Simulation summary

Cd3In2SiO8 in Cm / DFT-PBE / ΔE<sub>f</sub> -1.5 eV per atom
TlGaAlP<sub>3</sub> in No. 44, (010) facet, 6.0 Å thick film / vdW-DF-cx (remark: doubtful: it includes the strain energy of another functional's geometry) / surface formation energy 0.9 J/m²
FeCoAs<sub>2</sub> in No. 31, (100) facet, 5.1 Å thick film / DFT-PBEsol (remark: doubtful) / E<sub>vac</sub> − E<sub>F</sub> 4.9 eV
copper indium selenide (CuInSe<sub>2</sub>) in No. 160, (11-20) facet, 8.3 Å thick film / DFT-PBE / conduction band minimum below the vacuum level 4.5 eV; vs measured: CuInSe2 (chalcopyrite, I-42d): electron affinity 4.58 eV (300 K)